With rev-vdW-DF2, we obtain for the step BH₃* + Cl* → BH₂* + HCl* on Rh(211) with a preadsorbed Cl coverage of 5.6 nm⁻² (1.07 nm² cell) (remark: this method missed its lab check on clean surfaces' barriers; the layer rearranges into a higher form than its reference, and a lower one may exist) a barrier height from the separately adsorbed reactants of 0.74 eV and a reverse activation energy relative to the separately adsorbed products of 0.60 eV.
With optB88-vdW//rev-vdW-DF2, we obtain for the reaction Ru(EtCp)(dmpd)* + O* → Ru(CH3C(CH2)CHC(CH2)CH2)(EtCp)* + OH* on Ru(10-15) precovered with 5.9 O per nm² (1.69 nm² cell, dmpd: 2,4-dimethylpentadienyl) (remark: the same calculation in rev-vdW-DF2 missed its lab check on clean surfaces' barriers; the layer rearranges into a higher form than its reference, and a lower one may exist; the barrier may be far too high, as the path may not begin at the reactant's lowest pose; the search may have missed a lower arrangement of the layer) a barrier height from the separately adsorbed reactants of 2.52 eV.
With RPBE//rev-vdW-DF2, we obtain for Ir(acac)(ads) + O(ads) → Ir(ads) + CH₃C(O)₂CHC(CH₃)O(ads) on Ir(100) (acac: acetylacetonate) a barrier height from the separately adsorbed reactants of 1.63 eV.
Calculations on the reaction Mo(acac)3* + O* → Mo(acac)2* + CH3C(O)2CHC(CH3)O* on Mo(110) precovered with 6.8 O per nm² (1.75 nm² cell, acac: acetylacetonate) with rev-vdW-DF2 (remark: this method missed its lab check on clean surfaces' barriers; a lower path, on which other bonds change too, may exist) yield a barrier height from the separately adsorbed reactants of 1.88 eV.